## triclinic Cs4B9S9 in P-1
r2SCAN shifted to the HSE06 gap results
refractive index at 589 nm in a direction 18° from the b axis: 1.97
589 nm refractive index along an indicatrix axis inclined at 34° to a: 1.98
refractive index at 589 nm at 44° to the c axis: 1.99